* glassy Si0.49Al0.34Ca0.17O1.66: r2SCAN+rVV10 (remark: a learned potential made the glass) Cahill-Pohl minimum thermal conductivity at 300 K 1.1 W/(m K), Cahill-Pohl minimum thermal conductivity at high temperature 1.3 W/(m K), longitudinal speed of sound 6.09 km/s, transverse speed of sound 3.57 km/s
* amorphous Sb16As14Se70: r2SCAN+rVV10 (remark: a learned potential made the glass) harmonic heat capacity (500 K) 0.288 J/(g K), harmonic heat capacity (600 K) 0.289 J/(g K)